Calculated properties

Cd₂MgS₃ in P3m1, (0001) plane strained biaxially by -3%
functional: r2SCAN+D3(BJ)-ATM
calculated direct band gap: 1.871 eV